Simulation summary

## HfTa2NbC4 (space group Pmm2)
r2SCAN results
E$_f$: -0.85 eV per atom

## FeMnCo$_2$Sc$_2$Ge$_4$ (space group C222)
MS2 results
remark: not the ground state; doubtful: it includes the strain energy of another functional's geometry
E$_f$: -0.47 eV per atom

## ScInRb$_2$S$_4$ (space group P$\bar{3}$m1)
vdW-DF-cx results
E$_f$: -1.64 eV per atom

## Mg$_4$LaCaAs$_4$ (space group C2/m)
HSE06 results
remark: doubtful: it includes the strain energy of another functional's geometry
E$_f$: -1.08 eV per atom

## IrAg3 (space group Pm-3m)
HSE06 results
remark: doubtful: it includes the strain energy of another functional's geometry
E$_f$: 0.49 eV per atom

## stolzite (WPbO$_4$), input structure in space group I41/a
HSE06 results
remark: doubtful: it includes the strain energy of another functional's geometry
E$_f$: -1.88 eV per atom
measured: formation enthalpy -1.9369 eV/atom (298 K)

## Al$_3$Co$_2$Ti (space group P4/mmm)
r2SCAN results
E$_f$: -0.50 eV per atom

## Hg4Cu4As3P (space group I4mm)
PET-OMAD-S (machine-learned potential) results
E$_f$: 0.12 eV per atom

## Mo$_3$Ti (space group Fm$\bar{3}$m)
r2SCAN+SOC results
E$_f$: -0.11 eV per atom

## Ti$_2$W$_4$C$_3$Si$_3$ (space group P3m1)
r2SCAN results
E$_f$: -0.19 eV per atom

## Cs2H2S (space group I4/mmm)
PET-OMAD-S (machine-learned potential) results
E$_f$: -0.64 eV per atom

## Ni$_2$MgB$_2$ (space group I4/mmm)
r2SCAN results
E$_f$: -0.26 eV per atom